Calculations on a nitrogen dopant on an oxygen site next to an oxygen vacancy defect in rhombohedral perovskite LaAlO<sub>3</sub> (charge -1, atom: Al with 1 N at 1.89 Å and 4 O at 1.89 to 1.92 Å, 1.9 Å from the defect) with HSE06 ΔSCF on r2SCAN geometries (remark: such values missed their lab check, which had only other elements) yield a core-level Al 2p binding-energy shift (relative to the perfect crystal) of -0.95 eV. Calculations on an Al atom (bonded to 4 O at 1.73 to 1.80 Å; 3.3 Å from the defect's centre; 2.2 Å into the amorphous Al2O3 from the interface) at an O vacancy (charge 0; 1.2 Å into the amorphous Al2O3 from the interface) in a stack of all-amorphous Al<sub>2</sub>O<sub>3</sub>-on-InGa<sub>3</sub>Zn<sub>2</sub>O<sub>8</sub> stack with HSE06 ΔSCF (remark: atoms' shifts narrowly missed their lab check; one small model of the interface; includes a wider rearrangement of the stack; atoms move off their sites; the frozen core made Al's shifts 12% off in test molecules) yield a core-level Al 2p binding-energy shift (relative to the mean line inside the amorphous Al2O3 without the defect) of -0.32 eV. Calculations on an Al atom (bonded to 3 O at 1.71 to 1.75 Å and 1 N at 2.05 Å; bonded to the added N; 2.1 Å into the amorphous Al2O3 from the interface) at an O vacancy with 2 N in place of 2 O beside it (charge +6; 0.1 Å into the amorphous Al2O3 from the interface) in a stack of all-amorphous Al<sub>2</sub>O<sub>3</sub>-on-InGaZnO<sub>4</sub> stack with r2SCAN ΔSCF on HSE06 geometries (remark: atoms' shifts narrowly missed their lab check; one small model of the interface; includes a wider rearrangement of the stack; an unsure alignment; atoms move off their sites; the frozen core made Al's shifts 12% off in test molecules) yield a core-level Al 2p binding-energy shift (relative to the same atom without the defect) of 2.55 eV. Calculations on an aluminum dopant on a lanthanum site next to a strontium dopant on a lanthanum site in hexagonal La<sub>2</sub>O<sub>3</sub> (charge -1, atom: Al with 4 O at 1.79 to 1.81 Å, part of the defect) with HSE06 ΔSCF on r2SCAN geometries (remark: such values missed their lab check, which had only other elements) yield a core-level Al 2p binding-energy shift (relative to Al on La's site at charge 0) of -0.17 eV. Calculations on an Al atom (bonded to 4 O at 1.75 to 1.91 Å and 1 F at 1.87 Å; bonded to the added F; 2.2 Å into the amorphous Al2O3 from the interface) at an O vacancy with added F (charge +1; 1.8 Å into the amorphous Al2O3 from the interface) in a stack of all-amorphous Al<sub>2</sub>O<sub>3</sub>-on-In<sub>3</sub>GaZn<sub>2</sub>O<sub>8</sub> stack with PBEsol ΔSCF on HSE06 geometries (remark: atoms' shifts narrowly missed their lab check; one small model of the interface; includes a wider rearrangement of the stack; the frozen core made Al's shifts 12% off in test molecules) yield a core-level Al 2p binding-energy shift (relative to the mean line inside the amorphous Al2O3 without the defect) of 0.39 eV, an initial-state part of the Al 2p shift (relative to the mean line inside the amorphous Al2O3 without the defect) of 0.40 eV and a final-state (screening) part of the Al 2p shift (relative to the mean line inside the amorphous Al2O3 without the defect) of -0.01 eV. With HSE06 ΔSCF on r2SCAN geometries, we obtain for an aluminum dopant on a hafnium site next to a sulfur dopant on an oxygen site in baddeleyite-type HfO<sub>2</sub> (charge -1, on the O site with 4 Hf at 2.14 to 2.25 Å, atom: Al with 4 O at 1.80 to 1.99 Å and 1 S at 2.24 Å, part of the defect) (remark: such values missed their lab check, which had only other elements) a core-level Al 2p binding-energy shift (relative to Al on Hf's site at charge -1) of -0.77 eV. Calculations on an Al atom (bonded to 1 H at 1.73 Å and 4 N at 1.93 to 1.99 Å; bonded to the added H; 4.2 Å into the Al0.25Ga0.75N from the interface at the N face (000-1) of Al0.25Ga0.75N) at interstitial H (charge -1; 4.8 Å into the Al0.25Ga0.75N from the interface at the N face (000-1) of Al0.25Ga0.75N) in a stack of Al<sub>2</sub>O<sub>3</sub> on (0001)-oriented Al<sub>0.25</sub>Ga<sub>0.75</sub>N with HSE06 ΔSCF (remark: atoms' shifts narrowly missed their lab check; one small model of the interface; the glass has partly ordered; the frozen core made Al's shifts 12% off in test molecules) yield a core-level Al 2p binding-energy shift (relative to the same atom without the defect) of -0.66 eV. Calculations on an Al atom (bonded to 1 F at 1.95 Å and 8 Ti at 2.72 to 3.19 Å; bonded to the added F; in the electrode's outer plane) at F on O's site (1.8 Å into the amorphous HfO2 from the electrode's outer plane) in a stack of a-HfO<sub>2</sub> between two Ti<sub>3</sub>AlC(001) contacts with PBEsol ΔSCF on r2SCAN geometries (remark: atoms' shifts narrowly missed their lab check; one small model of the interface; the stack's own moments are left out; the frozen core made Al's shifts 12% off in test molecules) yield a core-level Al 2p binding-energy shift (relative to the same atom without the defect) of 0.11 eV, an initial-state part of the Al 2p shift (relative to the same atom without the defect) of 0.26 eV and a final-state (screening) part of the Al 2p shift (relative to the same atom without the defect) of -0.15 eV. With HSE06 ΔSCF, we obtain for an Al atom (bonded to 4 O at 1.75 to 1.89 Å; 2.4 Å from the defect's centre; 2.2 Å into the amorphous Al2O3 from the interface at the Ga face (0001) of GaN) at an O vacancy with added H (charge +1; 0.7 Å into the amorphous Al2O3 from the interface at the Ga face (0001) of GaN) in a stack of Al2O3 on GaN(0001) (remark: atoms' shifts narrowly missed their lab check; one small model of the interface; the glass has partly ordered; the frozen core made Al's shifts 12% off in test molecules) a core-level Al 2p binding-energy shift (relative to the same atom without the defect) of 1.01 eV. With r2SCAN ΔSCF, we obtain for Sc on Al's site next to interstitial N in wurtzite AlN in P63mc (charge -3, atom: Al with 5 N at 1.92 to 2.04 Å, 1.9 Å from the defect) (remark: such values missed their lab check, which had only other elements) a core-level Al 2p binding-energy shift (relative to the perfect crystal) of -1.86 eV, an initial-state part of the Al 2p shift (relative to the perfect crystal) of -1.71 eV and a final-state (screening) part of the Al 2p shift (relative to the perfect crystal) of -0.15 eV. With r2SCAN ΔSCF on HSE06 geometries, we obtain for an Al atom (bonded to 4 O at 1.80 to 1.87 Å; 1.9 Å from the defect's centre; 2.6 Å into the amorphous Al2O3 from the interface) at an O vacancy (charge 0; 1.0 Å into the amorphous Al2O3 from the interface) in a stack of Al<sub>2</sub>O<sub>3</sub> (amorphous) on Ga<sub>2</sub>O<sub>3</sub>(-201) (β phase) (remark: atoms' shifts narrowly missed their lab check; one small model of the interface; the glass has partly ordered; the frozen core made Al's shifts 12% off in test molecules) a core-level Al 2p binding-energy shift (relative to the same atom without the defect) of -0.16 eV. With PBEsol ΔSCF on r2SCAN geometries, we obtain for Al on Ge's site next to Si on Ge's site in α-quartz GeO2 in P3121 (charge -1, atom: Al with 4 O at 1.74 to 1.75 Å, part of the defect) (remark: such values missed their lab check, which had only other elements) a core-level Al 2p binding-energy shift (relative to Al on Ge's site at charge -1) of 0.04 eV. With PBEsol ΔSCF on r2SCAN geometries, we obtain for an Al atom (bonded to 5 O at 1.81 to 1.95 Å; bonded to the added O; 3.0 Å into the amorphous Al2O3 from the electrode's outer plane) at interstitial O (1.3 Å outside the electrode's outer plane) in a stack of W(110)/amorphous Al<sub>2</sub>O<sub>3</sub>/W(110) with an excess of 6.2 O atoms nm⁻² (remark: atoms' shifts narrowly missed their lab check; one small model of the interface; the stack has a lower, rebuilt form; the frozen core made Al's shifts 12% off in test molecules) a core-level Al 2p binding-energy shift (relative to the same atom without the defect) of 0.37 eV, an initial-state part of the Al 2p shift (relative to the same atom without the defect) of -0.13 eV and a final-state (screening) part of the Al 2p shift (relative to the same atom without the defect) of 0.50 eV. With HSE06 ΔSCF, we obtain for an Al atom (bonded to 4 O at 1.70 to 1.94 Å; 3.1 Å from the defect's centre; 0.3 Å into the amorphous InGaZn4O7 from the interface) at an O vacancy (charge +2; 1.0 Å into the amorphous InGaZn4O7 from the interface) in a stack of all-amorphous Al<sub>2</sub>O<sub>3</sub>-on-InGaZn<sub>4</sub>O<sub>7</sub> stack (remark: atoms' shifts narrowly missed their lab check; one small model of the interface; includes a wider rearrangement of the stack; the frozen core made Al's shifts 12% off in test molecules) a core-level Al 2p binding-energy shift (relative to the same atom without the defect) of 0.45 eV. Calculations on an Al atom (bonded to 4 O at 1.73 to 1.85 Å; 2.3 Å from the defect's centre; 3.6 Å into the amorphous Al2O3 from the interface) at an O vacancy (charge 0; 5.2 Å into the amorphous Al2O3 from the interface) in a stack of all-amorphous Al<sub>2</sub>O<sub>3</sub>-on-SiO<sub>2</sub> stack with PBEsol ΔSCF on HSE06 geometries (remark: atoms' shifts narrowly missed their lab check; one small model of the interface; the frozen core made Al's shifts 12% off in test molecules) yield a core-level Al 2p binding-energy shift (relative to the same atom without the defect) of -0.40 eV, an initial-state part of the Al 2p shift (relative to the same atom without the defect) of 0.04 eV and a final-state (screening) part of the Al 2p shift (relative to the same atom without the defect) of -0.44 eV. With HSE06 ΔSCF on r2SCAN geometries, we obtain for Al on B's site next to C on B's site in h-BN in P63/mmc (at the measured lattice, charge -1, atom: Al with 3 N at 1.81 to 1.87 Å and 1 B at 2.18 Å, part of the defect) (remark: such values missed their lab check, which had only other elements) a core-level Al 2p binding-energy shift (relative to Al on B's site at charge 0) of -2.12 eV.